DFT results

| formula | space group | case | theory | remark | result |
|---|---|---|---|---|---|
| CaMnSb2 | P4/nmm | neutral Sb vacancy (8-fold site), 32-atom cell | TASK | not the ground state | electronic density of states near the Fermi level (within about 0.4 eV) 0.332 states/eV per atom; spin polarization near the Fermi level -14.71 %; net spin magnetisation per cell 38.45 μB; largest atomic spin magnetic moment 4.432 μB |
| ScPdP | P31m, no. 157 | Pt dopant on a Pd site, 1 of 9 replaced | hybrid DFT (HSE06) | doubtful: it includes the strain energy of another functional's geometry | substitution energy E_sub 0.00 eV |
| Zr₁₂NiSi₁₁ | Imm2, no. 44 | - | hybrid DFT (HSE06) | - | electronic density of states near the Fermi level (within about 0.4 eV) 0.352 states/eV per atom |
| Ta₃In₂Se₆ | R32, no. 155 | (101̄1) facet, film thickness 15.1 Å | PET-OMat-S (machine-learned potential) | - | surface energy 0.68 J/m2 |
| HfPdSi | Pnma, no. 62 | (001) facet, film thickness 3.8 Å | DFT (r2SCAN) | - | surface energy 2.35 J/m2 |
| Y₈GeSe₃S₃ | R3̄m, no. 166 | neutral vacancy on the S sublattice, cell size N_atoms = 30 | DFT (r2SCAN) | - | electronic density of states near the Fermi level (within about 0.4 eV) 0.458 states/eV per atom |
| Ru₃Co₂Ni₂ | Cm, no. 8 | (010) facet, film thickness 3.9 Å | BEEF-vdW | - | electronic density of states near the Fermi level (within about 0.2 eV) 1.502 states/eV per atom; spin polarization near the Fermi level -16.55 %; largest atomic spin magnetic moment 1.710 μB |
| ScLiHfSe4 | Imma | - | SG4 | - | computed Eg 0.68 eV |
| SrPtGa | P6₃/mmc, no. 194 | Cd dopant on a Ga site, 1 of 8 replaced | DFT (LDA) | doubtful: it includes the strain energy of another functional's geometry | substitution energy E_sub 0.68 eV |
| Pd₅Au₄Ag₂ | P1̄, no. 2 | - | PET-MAD-S 1.6 (machine-learned potential) | - | volume per atom 16.3 Å^3/atom |
| Sr4CaO5 | I4/m | (110) surface, 16.9 Å film | DFT-PBEsol | - | computed Eg 2.41 eV |
| Zn₂ZrF₈ | C2/m, no. 12 | (001) facet, film thickness 8.5 Å | hybrid DFT (HSE06) | - | mean nearest-neighbour (NN) spacing 1.985 Å; vertical distance between the film's topmost and bottommost nuclei 6.888 Å; shortest nearest-neighbor distance 1.915 Å |
| NpAsS | P4/nmm, no. 129 | - | MS1 | - | net magnetization 1.24 μB/atom |
| Y2GaTe | Cmcm | (001) surface, 10.3 Å film | DFT-PBEsol | - | E_vac − EF 3.13 eV |
| PoSbBr | P3m1, no. 156 | Ta dopant on a Po site, 1 of 9 replaced | r2SCAN+D3(BJ) | - | net spin magnetisation per cell 1 μB; largest atomic spin magnetic moment 0.476 μB |
| ilmenite CdSnO₃ | - | Ir dopant on a Cd site, 1 of 8 replaced | MS-PBEl | doubtful: it includes the strain energy of another functional's geometry | substitution energy E_sub 4.10 eV |